{"formula": "cubic Ba1 F2", "sg": "Fm-3m, #225", "case": "fluorite lattice, pulled along [110], free to deform laterally and in shear", "xc": "DFT (r2SCAN)", "remark": "past the first instability in r2SCAN", "bond distance r_Ba–F (bond with the largest elongation, ε_tensile = 17.5%) [angstrom]": 2.945, "bond distance r_Ba–F (bond with the largest elongation, ε_tensile = 20%) [angstrom]": 2.992, "bond distance r_Ba–F (bond with the largest elongation, ε_tensile = 22.5%) [angstrom]": 3.041, "bond distance r_Ba–F (bond with the largest elongation, ε_tensile = 25%) [angstrom]": 3.092, "bond distance r_Ba–F (bond with the largest elongation, ε_tensile = 27.5%) [angstrom]": 3.143, "bond distance r_Ba–F (bond with the largest elongation, ε_tensile = 30%) [angstrom]": 3.195}